Calculated properties

| formula | case | theory | remark | result |
|---|---|---|---|---|
| low-cristobalite SiO$_2$(101) carrying 4.9 single (Q³) SiOH groups per 100 Å² | reaction O-SiH2(SiH3)* + H2O → O-SiH2(OH)* + SiH4 (co-reactant's ligand exchange; following O-H* + Si3H8 → O-SiH2(SiH3)* + SiH4; the grafted Si is bonded to one O of the surface), 1.63 nm² supercell | transition-state theory on rev-vdW-DF2//r²SCAN+rVV10 | r2SCAN+rVV10 missed its lab check on barriers | decadic logarithm of the rate of passage over the barrier (s⁻¹ per empty site) starting from gas at 1 Torr and 100 °C -10.1; decadic logarithm of the rate of passage over the barrier (s⁻¹ per empty site) starting from gas at 1 Torr and 200 °C -7.8; decadic logarithm of the rate of passage over the barrier (s⁻¹ per empty site) starting from gas at 1 Torr and 300 °C -6.3; decadic logarithm of the rate of passage over the barrier (s⁻¹ per empty site) starting from gas at 1 Torr and 400 °C -5.2; log10(k$_f$/s⁻¹) at 100 °C starting from the adsorbed pre-reaction complex -7.6; log10(k$_f$/s⁻¹) at 200 °C starting from the adsorbed pre-reaction complex -3.6 |
| hydrogen-terminated Si(001)-2×1 surface with SB steps in the non-rebonded configuration | reaction SnH4(g) + H* → SnH3* + H2(g) (exchange with a surface group; the molecule's Sn atom gives one of its own H atoms to the leaving group, and takes the surface's) at a surface Si atom at a step's edge, 4.73 nm² surface cell | transition-state theory on HSE06-D3(BJ)//r²SCAN+rVV10 | not checked against measurements | decadic logarithm of the rate per available site in 1/s, from the gas phase over the barrier, at 1 Torr and 400 °C -8.8; decadic logarithm of the rate per available site in 1/s, from the gas phase over the barrier, at 1 Torr and 600 °C -5.7; decadic logarithm of the rate per available site in 1/s, from the gas phase over the barrier, at 1 Torr and 800 °C -3.7; decadic logarithm of the rate per available site in 1/s, from the gas phase over the barrier, at 1 Torr and 1000 °C -2.3; lg(k/s⁻¹), adsorbed state → TS, at 400 °C -1.8; lg(k/s⁻¹), adsorbed state → TS, at 600 °C 1.7 |